Computed values

According to r²SCAN, an O vacancy with added NH near the interface of SiO2 on the polar faces of 4H-SiC (model 3) (0.8 Å from interface 1 on the amorphous SiO2 side, Si-face (0001) 4H-SiC/SiO2 interface) (remark: one site in one model; the passivant doesn't stay bonded at the defect; includes a wider rearrangement of the stack; its rebonding leaves an atom further out short of a bond; not checked against measurements) has a binding energy of NH at the defect relative to a free NH radical (positive if bound), same charge +2 before and after of 4.89 eV.
At the HISS level, V_O with NH added near the GeO2/Ge(001) interface (a-GeO2 side of interface 1, d = 0.4 Å) (remark: one site in one model; not checked against measurements) shows a binding energy of NH at the defect relative to a free NH radical (positive if bound), same charge 0 before and after of 4.84 eV, a binding energy of NH (positive for bound) referenced to the free NH radical, EF at the valence-band maximum of Ge of 4.84 eV, an Eb relative to an isolated NH radical (positive if bound), EF at midgap of Ge of 4.84 eV and an Eb relative to an isolated NH radical (positive if bound), EF at the conduction-band minimum of Ge of 4.84 eV.